DFT results

SevenNet-l3i5 (machine-learned potential) gives Ta3Mo2 (Fmmm) a bulk elastic modulus of 213 GPa.

RPBE gives CuPt-ordered InGaP2 (R3m) (at 1.5 GPa) a lowest q = 0 optical phonon frequency ν$_{opt}$ (minus sign if imaginary) of 64.13 cm⁻¹.

GGA-PBE gives cobalt aluminide (C2/m, no. 12) (+2% biaxial strain in the (010) plane, other dimensions held) a magnetic moment per atom of 0.16 μB per atom.

MACE-MPA-0 (machine-learned potential) predicts that ordered Ta$_{0.5}$Nb$_{0.5}$P (Imm2, no. 44) (+1% uniaxial strain along [100], other dimensions held) has a total energy per atom referenced to zero strain of 1.823 meV atom⁻¹ and a σ$_{uniaxial}$ (tensile > 0) of 3.717 GPa.